Simulation summary

According to HSE06, Ta on Sn's site next to Zn on Sn's site in rutile SnO2 (P42/mnm) (charge +1, spin 1, about C1 symmetry, nucleus: Sn with 6 O at 2.02 to 2.19 Å, 4.93 Å from the atom with the most spin) (remark: the isotropic part lacks core polarization) has an A(¹¹⁹Sn) principal value (smallest in magnitude) of 65.1 MHz, a principal ¹¹⁹Sn hyperfine coupling constant of intermediate magnitude of 67.9 MHz and a principal ¹¹⁹Sn hyperfine coupling constant of largest magnitude of 75.7 MHz.